PBEsol run on BaMgO2 (Pnma), (010) surface, 8.7 Å film finished: surface energy = 1.19 J/m2
EAM (force field) run on ZrPd2Au (I4/mmm) (remark: without LO-TO splitting) finished: top optical phonon = 196 cm-1
WC run on TaNbPd (P4/nmm), (100) surface, 8.2 Å film finished: work function = 3.61 eV
r2SCAN+D3(BJ) run on Cu2Ge3O8 (C2/m), (100) surface, 9.6 Å film (remark: not the ground state) finished: calculated band gap = 0.30 eV
HSE06 run on Sr2In2Al (C2/m) finished: density of states within about 0.4 eV of the Fermi level = 0.388 states/eV per atom
TASK run on HfNbSeTe3 (Pm) finished: density of states within about 0.4 eV of the Fermi level = 0.441 states/eV per atom
LDA run on Cs2PdSb2 (Cmcm), (010) surface, 22.6 Å film finished: ionization energy = 2.59 eV
PBEsol run on Th3P4-type Np3As4 finished: density of states within about 0.4 eV of the Fermi level = 2.451 states/eV per atom, spin polarisation near the Fermi level = 87.01 %, largest spin moment on one atom = 2.943 μB; vs observed: ordered moment 1.7 μB (for Np, 0 K, Mössbauer spectroscopy)